| formula | symmetry | case | functional | E_surf [J/m2] |
|---|---|---|---|---|
| PdCu2Sn4 | R-3m | (10-11) surface, 11.0 Å film | MACE-MPA-0 (machine-learned potential) | 0.56 |